Compound & Space group & Functional & Remark & Result \\
\hline
carbon bisulfide & Pnma & r²SCAN+D3(BJ) & - & atomic volume 26 Å³/atom \\
Y₂ScRu₉ & R3̄m & SevenNet-0 (machine-learned potential) & without LO-TO splitting & highest optical phonon frequency at Γ 335 cm⁻¹ \\